Computed values

According to r2SCAN, Y₂Sc₃Ru₂ (space group C2/m) has a wavelength of the reflectance dip of 720 nm and a R at the reflectance dip of 50 %.

According to r²SCAN+rVV10, La₄SiTe₂S (space group P2/m) has a wavelength of the reflectance dip of 580 nm and a R at the reflectance dip of 25 %.

At the r2SCAN level, Mg₈RhAu₂ (space group C2/m) shows a wavelength of the reflectance dip of 610 nm and a R at the reflectance dip of 63 %.

At the r2SCAN level, La₂InSi₂ (space group P4/mbm) shows a wavelength of the reflectance dip of 450 nm and a R at the reflectance dip of 48 %.

According to r²SCAN+rVV10, CaZrBi (space group P4/nmm) has a wavelength of the reflectance dip of 600 nm and a R at the reflectance dip of 31 %.

At the r2SCAN level, LaRhAgSn₂ (space group P4/nmm) shows a wavelength of the reflectance dip of 400 nm and a R at the reflectance dip of 36 %.

According to r2SCAN, Sr2ZnIn2 (space group Amm2) has a wavelength of the reflectance dip of 460 nm and a R at the reflectance dip of 47 %.

At the r2SCAN level, CaMgPd₆ (space group P4/mmm) shows a wavelength of the reflectance dip of 480 nm and a R at the reflectance dip of 50 %.

At the r2SCAN level, YMgCu₄ (space group F4̄3m) shows a wavelength of the reflectance dip of 410 nm and a R at the reflectance dip of 48 %.

According to r2SCAN, YPd₂Al₅ (space group Immm) has a wavelength of the reflectance dip of 620 nm and a R at the reflectance dip of 55 %.

According to r2SCAN, CaRhGa₅ (space group P4/mmm) has a wavelength of the reflectance dip of 480 nm and a R at the reflectance dip of 59 %.

According to r2SCAN, MgZrIr₂ (space group Fm3̄m) has a wavelength of the reflectance dip of 560 nm and a R at the reflectance dip of 35 %.

At the r2SCAN level, SrAu₆Sn₂ (space group P4/mmm) shows a wavelength of the reflectance dip of 660 nm and a R at the reflectance dip of 56 %.

At the r2SCAN level, HfPdAuIn (space group F-43m) shows a wavelength of the reflectance dip of 400 nm and a R at the reflectance dip of 38 %.

At the r²SCAN+rVV10 level, La4BiTe2S (space group P2/m) shows a wavelength of the reflectance dip of 740 nm and a R at the reflectance dip of 18 %.

According to r2SCAN, SrGa₂ (space group P6/mmm) has a wavelength of the reflectance dip of 500 nm and a R at the reflectance dip of 27 %.